Calculated properties

Al4As3N in Pm-3m was studied in DFT-LDA (remark: doubtful: the cell and its end members may not have kept one structure), where its ΔH_mix relative to AlN (Fm3̄m) and AlAs (Fm3̄m) equals 522.7 meV per atom.